First-principles data

Ba8InGe2 in C2/m; DFT-r2SCAN; average volume per atom: 44.4 Å^3/atom
Na3Ce2MnSe6 in C2/m; r2SCAN+rVV10; average volume per atom: 25.2 Å^3/atom